Simulation summary

With PBEsol, we obtain for Fe2Pd3Ni3 [Pm, #6] (under biaxial strain of +0.75% in the (001) plane) a unit-cell edge length a of 4.459 Å, a lattice parameter b of 2.656 Å, a lattice constant c of 8.595 Å, a theoretical density of 10.12 g/cc, a mean distance to the closest neighbouring atom of 2.515 Å and a d_min(Fe–first shell) of 2.452 Å.